Calculated properties

hybrid DFT (HSE06) predicts that Zr incorporated on the C sublattice (Zr(C)) in Si2CN4 (Aea2, No. 41) (remark: this charge state isn't settled) has a distance from the Zr atom to its nearest neighbour, N (charge -2) of 1.89 Å, a displacement of the Zr atom from the lattice site (charge -2) of 1.80 Å, a distance from the Zr atom to its nearest neighbour, N (charge -4) of 1.92 Å and a displacement of the Zr atom from the lattice site (charge -4) of 1.51 Å.